{"formula": "orthorhombic LaTh3Zn2", "sg": "Fmm2", "case": "neutral La vacancy defect, vs. pure elements, 24 atoms/cell", "xc": "PET-OMat-S (machine-learned potential)", "formation energy E_f [eV]": 2.16}
{"formula": "cubic ordered Sn0.375Si0.625", "sg": "P-43m", "case": "neutral Sn-on-Si antisite (next to 1 Si and 3 Sn), 32-atom supercell, Sn-rich conditions", "xc": "DFT-PBEsol", "remark": "doubtful: it includes the strain energy of another functional's geometry", "formation energy E_f [eV]": 0.26}
{"formula": "orthorhombic indium monosulfide", "case": "neutral S vacancy defect, 32-atom supercell, In-rich conditions", "xc": "DFT (LDA)", "remark": "doubtful: it includes the strain energy of another functional's geometry", "formation energy E_f [eV]": 1.30}
{"formula": "fluorite-type niobium dihydride", "case": "neutral H vacancy defect, 24-atom supercell, Nb-rich conditions", "xc": "SevenNet-0 (machine-learned potential)", "formation energy E_f [eV]": -0.18}
{"formula": "MgZnO2", "sg": "R-3m", "case": "neutral Mg vacancy, under -1.6% of biaxial strain in the (0001) plane ({111} on the underlying cubic axes), 28-atom cell, from the pure elements", "xc": "DFT-PBE", "formation energy E_f [eV]": 6.91}
{"formula": "orthorhombic Fe2CoNi5", "sg": "Pmmm", "case": "neutral Fe-on-Co antisite, vs. pure elements, 32 atoms/cell", "xc": "DFT-PBE", "formation energy E_f [eV]": 0.06}
{"formula": "2H-chromium diselenide", "case": "neutral Cr vacancy defect, +1% biaxial (0001) strain, 24-atom supercell, Se-rich conditions", "xc": "DFT-r2SCAN", "remark": "doubtful: it includes the strain energy of another functional's geometry", "formation energy E_f [eV]": 1.78}
{"formula": "rhombohedral ordered Ga0.5Al0.5Sb", "sg": "R3m", "case": "neutral Ga-on-Sb antisite (next to 3 Al and 1 Ga), vs. pure elements, 28 atoms/cell", "xc": "AM05", "remark": "doubtful: it includes the strain energy of another functional's geometry", "formation energy E_f [eV]": 1.84}